Simulation summary

crystal	system	method	remark	ε(+5/+4) relative to the valence band maximum of bixbyite In<sub>2</sub>O<sub>3</sub> [eV]
an O vacancy with added N near the interface of amorphous Al2O3 on bixbyite In2O3(001)	5.2 Å into the amorphous Al2O3 from interface 1	DFT-r2SCAN	one site in one model; the passivant doesn't stay bonded at the defect; includes a wider rearrangement of the stack; its depth differs with its charge; the same calculation in HSE06 missed its lab check	0.68